Calculated properties

| Formula | Symmetry | Case | Functional | Substitution energy E_sub [eV] |
|---|---|---|---|---|
| Hf6RhSn2 | P-62m, No. 189 | Sc replacing Hf (13-fold site), 1 in every 18 substituted | MACE-MPA-0 (machine-learned potential) | -0.3 |